Calculations on a surface W atom (bonded to 10 W, and to 2 C of the adsorbate; 0.2 Å above the adsorbate-free surface's top heavy atom) beside intact adsorbed HfCp(NMe2)3 on clean W(110) surface (coverage 0.88 per nm²) with r2SCAN+rVV10 (remark: partly dissociated, with a bond stretched by over 18%) yield a shortest bond length W-W of 2.68 Å, a longest bond length W-W of 3.26 Å, a shortest bond length W-C (to the adsorbate) of 2.47 Å and a longest bond length W-C (to the adsorbate) of 2.55 Å.